DFT results

* BaAl2As2 in P6_3/mmc: r²SCAN+rVV10 bulk modulus 59 GPa
* RaGeO3 in R-3m: DFT (r2SCAN) net moment 0.0 μB per atom